{"compound": "Ru4RhAl5", "space_group": "#123", "method": "r2SCAN meta-GGA", "average Ru Bader charge [e]": -2.11, "average Rh Bader charge [e]": -1.92, "average Al Bader charge [e]": 2.07}
{"compound": "RuRhPt6", "space_group": "#123", "method": "r2SCAN meta-GGA", "DOS at the Fermi level [per eV per atom]": 1.28}